compound  symmetry  method  volume per atom [Å³/atom]
GaAl$_2$As$_2$Sb  Imm2  DFT (LDA)  24.1
MgPtPdGa  Pmmm  SCAN  14.5